Simulation summary

[r2SCAN ΔSCF on r2SCAN+rVV10 geometries] pristine surface of amorphous InGaZnO₄, C atom (bonded to 2 F, and to O and Ga of the surface) of intact adsorbed CF2, adsorbed at a surface density of 0.86 × 10¹⁴ per cm² (remark: its lab check passed, but had no case like this; one small patch, and a learned potential made the glass; at best metastable, as a reacted form is lower; a bond of the surface opens): BE(C 1s) relative to E_vac of the surface prior to adsorption (single-line experimental calibration) = 294.94 eV